Calculated properties

| Formula | Symmetry | Case | Functional | Remark | ¹⁷O A-tensor eigenvalue of smallest magnitude [MHz] | Principal component of A(¹⁷O) with the second-largest magnitude [MHz] | ¹⁷O HFC principal value Aii (greatest in magnitude) [MHz] | A_iso^core(¹⁷O) [MHz] |
|---|---|---|---|---|---|---|---|---|
| alpha-quartz SiO2 | P3221 | Sc on Si's site, charge 0, spin 1/2, about C1 symmetry, nucleus: O with 1 Si at 1.59 Å and 1 Sc at 1.91 Å, 2.94 Å from the atom with the most spin | DFT-HSE06 | HSE06, which gave the structure, may spread the hole too far | 1.67 | 2.13 | -35.1 | 10.4 |
| InGaZnO4 | P2/m | Li on Zn's site, Ga and Zn ordered in rows, charge +1, spin 1, about C1 symmetry, nucleus: O with 1 Ga at 1.91 Å, 1 Li at 1.97 Å and 1 Zn at 2.03 Å, with the most spin, mean of 2 alike | DFT-HSE06 | - | 36.1 | 36.9 | -150 | 53.3 |